amorphous Si3N4 with 4.3 NH2 and 4.3 NH per nm², reaction N-H* + MoCl5 → N-MoCl4* + HCl at a full inhibitor layer of acetic acid (bound by AcOH + NH2* → C2H3O2* + NH3; 4.3 per nm²), less one molecule per cell,, 1.16 nm² cell | r2SCAN+rVV10 (remark: not checked against measurements; a higher saddle may lie on the way; from a constrained structure, not a true saddle; its edge-sharing tetrahedra may be unusually reactive; one patch of a glass that a learned potential made; the slab has a lower form) | TS energy relative to separated reactants: -0.94 eV | E_TS − E_IS, with the adsorbed state as initial state (IS): 0.38 eV | transition-state energy difference between the inhibited and uninhibited surfaces (inhibited − uninhibited, each at its best site): 0.06 eV
a-SiO2 (4.1 OH/nm²), reaction O-H* + Ru(chd)(CO)3 → O-Ru(CO)3(chd·H)* (Ru(chd)(CO)3 = tricarbonyl(1,3-cyclohexadiene)ruthenium) at a full inhibitor layer of trimethoxy(propyl)silane (bound by Si(nPr)(OMe)3 + H* → SiC5H13O2* + CH4O; 2.8 per nm²), 1.45 nm² periodic slab model | r2SCAN+rVV10 (remark: not checked against measurements; from a constrained structure, not a true saddle; one patch of a glass that a learned potential made; the slab has a lower form) | TS energy relative to separated reactants: 5.14 eV | E_TS − E_IS, with the adsorbed state as initial state (IS): 5.75 eV | transition-state energy difference between the inhibited and uninhibited surfaces (inhibited − uninhibited, each at its best site): 5.23 eV
Ru(0001) (clean surface), reaction HfCp(NMe2)3 → Hf(C5H5)(NMe2)2* + NMe2* (HfCp(NMe2)3 = (cyclopentadienyl)tris(dimethylamido)hafnium) at a full inhibitor layer of iodoethane (bound by EtI → C2H4* + I* + ½ H2; 2.5 per nm²), 1.57 nm² periodic slab model | optB88-vdW//r2SCAN+rVV10 (remark: not checked against measurements; from a constrained structure, not a true saddle; the inhibitors move aside, over an unknown barrier) | TS energy relative to separated reactants: 1.62 eV | E_TS − E_IS, with the adsorbed state as initial state (IS): 2.62 eV | transition-state energy difference between the inhibited and uninhibited surfaces (inhibited − uninhibited, each at its best site): 3.32 eV
Mo(110) (clean surface), reaction Ru(EtCp)2 → C14H17Ru* + H* (by C-H scission; Ru(EtCp)2 = bis(ethylcyclopentadienyl)ruthenium) at a full inhibitor layer of butanal (bound by butanal → C4H7O* + ½ H2; 5.9 per nm²), 1.54 nm² periodic slab model | r2SCAN+rVV10 (remark: not checked against measurements; a higher saddle may lie on the way; the inhibitors move aside, over an unknown barrier) | TS energy relative to separated reactants: 2.31 eV | E_TS − E_IS, with the adsorbed state as initial state (IS): 2.92 eV | transition-state energy difference between the inhibited and uninhibited surfaces (inhibited − uninhibited, each at its best site): 5.40 eV
H-containing amorphous SiOCN (11 at.% H, simulated as Si40O40N18C10H14), reaction Si-O + H2O → Si-OH + H-O of one molecule with one Si-O bond, at one 1.67 Å bond selected for a low product energy, attacked Si coordinated by 3 O and 1 C, leaving O by 2 Si, Si–O–Si angle 172° | PBE0-D3(BJ) on r2SCAN+rVV10 geometries (remark: barely checked against measurements; the glass is a bond-switching model; probably about 0.2 eV too low, to judge by coupled cluster on molecules) | energy of the transition state with respect to the separated reactants (free molecule and glass): 1.07 eV | barrier to reaction from the molecule's energetically most favourable state beside the bond: 1.65 eV
amorphous Al2O3 with 7.2 OH per nm², reaction [C2H5O]* + Mo(CO)6 → [C2H5O]Mo(CO)5* + CO at a full inhibitor layer of ethanol (bound by EtOH + OH* → C2H5O* + H2O; 5.4 per nm²), less one molecule per cell,, 1.11 nm² cell | HSE06-D3(BJ)//r2SCAN+rVV10 (remark: not checked against measurements; one patch of a glass that a learned potential made; the slab has a lower form) | TS energy relative to separated reactants: 1.09 eV | E_TS − E_IS, with the adsorbed state as initial state (IS): 1.89 eV | ΔE_rxn (separated reactants → adsorbed products): 0.46 eV | reaction energy including product desorption, relative to the separated reactants: 0.47 eV
amorphous HfO2 with 6.7 OH per nm², reaction [C5H7O2]* + Ru(EtCp)2 → EtCp* + [C5H7O2]Ru(EtCp)* (Ru(EtCp)2 = bis(ethylcyclopentadienyl)ruthenium) at a full inhibitor layer of acetylacetone (enol) (bound by Hacac + OH* → C5H7O2* + H2O; 3.3 per nm²), 1.19 nm² cell | rev-vdW-DF2//r2SCAN+rVV10 (remark: not checked against measurements; from a constrained structure, not a true saddle; one patch of a glass that a learned potential made) | TS energy relative to separated reactants: 3.82 eV
hydroxylated ZrO2(-111) in the monoclinic phase, with 4.5 bridging OH/nm², reaction O-H* + HfCp(NMe2)3 → O-Hf(NMe2)3* + CpH (HfCp(NMe2)3 = (cyclopentadienyl)tris(dimethylamido)hafnium), 1.33 nm² periodic slab model | r2SCAN+rVV10 (remark: this method missed its lab check on barriers; other bonds change too) | TS energy relative to separated reactants: -0.72 eV
W(110) (clean surface), reaction Ru(EtCp)2 → Ru(EtCp)* + EtCp* (Ru(EtCp)2 = bis(ethylcyclopentadienyl)ruthenium) at a full inhibitor layer of trimethoxy(propyl)silane (bound by Si(nPr)(OMe)3 → SiC5H13O2* + CH2O* + ½ H2; 2.0 per nm²), 1.48 nm² periodic slab model | optB88-vdW//r2SCAN+rVV10 (remark: not checked against measurements; a structure isn't fully relaxed; from a constrained structure, not a true saddle; includes a rearrangement of the surface; the inhibitors move aside, over an unknown barrier) | TS energy relative to separated reactants: 3.23 eV | E_TS − E_IS, with the adsorbed state as initial state (IS): 4.53 eV | transition-state energy difference between the inhibited and uninhibited surfaces (inhibited − uninhibited, each at its best site): 5.99 eV
Cu(111) (clean surface), reaction Hf(MeCp)2Me(OMe) → Hf(MeCp)2(OMe)* + Me* (Hf(MeCp)2Me(OMe) = methoxo(methyl)bis(methylcyclopentadienyl)hafnium) at a full inhibitor layer of butylphosphonic acid (bound by BuPO3H2 → PC4H10O3* + ½ H2; 5.4 per nm²), 1.48 nm² periodic slab model | rev-vdW-DF2//r2SCAN+rVV10 (remark: not checked against measurements; a surface atom is drawn up, over an unknown barrier; from a constrained structure, not a true saddle; the inhibitors move aside, over an unknown barrier; the top may be a constrained point on the way into the layer) | TS energy relative to separated reactants: 2.53 eV | transition-state energy difference between the inhibited and uninhibited surfaces (inhibited − uninhibited, each at its best site): 2.81 eV
amorphous hydrogenated silicon nitride (SiN:H) with 20 atomic percent hydrogen (simulation cell Si44N62H26), reaction Si-H + H2 → Si-H + H2 of one molecule with one Si-H bond, at one Si–H bond of length 1.49 Å chosen for a low saddle-point energy, with nearest neighbours 1 H and 3 N for the attacked atom and 1 Si for the leaving atom | r2SCAN on r2SCAN+rVV10 geometries (remark: barely checked against measurements; the glass is a bond-switching model; other bonds change too; probably about 0.2 eV too low, to judge by coupled cluster on molecules) | energy of the transition state with respect to the separated reactants (free molecule and glass): 2.18 eV | barrier to reaction from the molecule's energetically most favourable state beside the bond: 2.12 eV
bare (100) face of TiN, reaction Mo(NtBu)2(NMe2)2 → Mo(NtBu)2(NMe2)* + NMe2* (Mo(NtBu)2(NMe2)2 = bis(tert-butylimido)bis(dimethylamido)molybdenum) at a full inhibitor layer of acetylacetone (enol) (bound by Hacac → C5H7O2* + ½ H2; 3.4 per nm²), 1.78 nm² periodic slab model | rev-vdW-DF2//r2SCAN+rVV10 (remark: not checked against measurements; from a constrained structure, not a true saddle) | TS energy relative to separated reactants: 3.70 eV | transition-state energy difference between the inhibited and uninhibited surfaces (inhibited − uninhibited, each at its best site): 5.88 eV